Calculated properties

| formula | symmetry | system | functional | remark | result |
|---|---|---|---|---|---|
| MoSi2 | I4/mmm | free-standing 1.26 nm diameter [110] nanowire, 42 atoms per repeat, as Mo14Si28 | RPBE on rescaled r2SCAN geometries | functionals differ widely on its moments; its moments gain little, and may vanish with more k-points | largest local magnetic moment on any atom 0.60 μ_B; lowest site magnetic moment (largest moment taken as positive) -0.02 μ_B; net total of the atom-resolved magnetic moments (42-atom cell) 1.52 μ_B |
| ruthenium monoaluminide | No. 221 | isolated [100] wire in vacuum, 0.58 nm in diameter,, 6-atom Al3Ru3 repeat unit | PBEsol on rescaled r2SCAN geometries | - | largest local magnetic moment on any atom 0.36 μ_B; lowest site magnetic moment (largest moment taken as positive) -0.01 μ_B; net total of the atom-resolved magnetic moments (6-atom cell) 0.97 μ_B |